DFT results

[r2SCAN] Hf4Zr2C5 (R-3m), Sc substituting for Hf (site 1 of 2), 1 in 12: D(E) averaged from about 0.4 eV below to about 0.4 eV above E_F = 0.320 states/eV per atom
[r2SCAN] NiAs-type SnPt (P6_3/mmc), Zr-for-Sn substitution, 1 out of 16: D(E) averaged from about 0.4 eV below to about 0.4 eV above E_F = 0.343 states/eV per atom
[HSE06] V5W11 (P4/mmm), neutral V vacancy (site 1 of 3), 32-atom cell: D(E) averaged from about 0.4 eV below to about 0.4 eV above E_F = 0.476 states/eV per atom
[r2SCAN] Ni3NbCa2As4 (P-4m2), neutral vacant Ni site (4-fold site), 30-atom host supercell: D(E) averaged from about 0.4 eV below to about 0.4 eV above E_F = 0.469 states/eV per atom
[PBEsol] Y2PTe (R3m), S-for-P substitution, dopant: S, 14.3%: D(E) averaged from about 0.4 eV below to about 0.4 eV above E_F = 0.422 states/eV per atom
[HSEsol] Si5C (P-4m2), neutral vacant Si site (site 2 of 6), 48-atom host supercell (remark: doubtful): D(E) averaged from about 0.4 eV below to about 0.4 eV above E_F = 0.093 states/eV per atom
[r2SCAN] Cr3HfGe2 (P6_3/mmc), neutral C in an interstitial position, 36-atom host supercell (remark: doubtful): D(E) averaged from about 0.4 eV below to about 0.4 eV above E_F = 0.503 states/eV per atom, spin polarisation in the vicinity of the Fermi level = -52.62 %, cell spin magnetic moment = 9.007 μ_B, largest single-site spin moment (m_max) = 2.765 μ_B
[r2SCAN] Pt8W (I4/mmm): D(E) averaged from about 0.4 eV below to about 0.4 eV above E_F = 0.807 states/eV per atom